Calculated properties

## InTi3N2 (P63/mmc)
r2SCAN results
imaginary dielectric function ε2 (interband only) at 3 eV: 10
imaginary dielectric function ε2 (interband only) at 5 eV: 8.7

## La2AuO2 (I4/mmm)
r2SCAN results
imaginary dielectric function ε2 (interband only) at 3 eV: 2.0
imaginary dielectric function ε2 (interband only) at 5 eV: 6.2

## ZrRhCu (Imm2)
r2SCAN results
imaginary dielectric function ε2 (interband only) at 3 eV: 20
imaginary dielectric function ε2 (interband only) at 5 eV: 13

## B2 ScCd (Pm-3m)
r2SCAN results
imaginary dielectric function ε2 (interband only) at 0.5 eV: 0.76
imaginary dielectric function ε2 (interband only) at 0.75 eV: 3.3
imaginary dielectric function ε2 (interband only) at 1 eV: 12
imaginary dielectric function ε2 (interband only) at 1.25 eV: 21
imaginary dielectric function ε2 (interband only) at 1.5 eV: 21
imaginary dielectric function ε2 (interband only) at 2 eV: 15